{"compound": "F4 Fe1", "space_group": "I41md, tetragonal", "method": "PBE", "D_calc [g/cm3]": 3.26, "E_compound − E_competing phases [meV/atom]": 12, "E_coh per atom [eV/atom]": 3.83}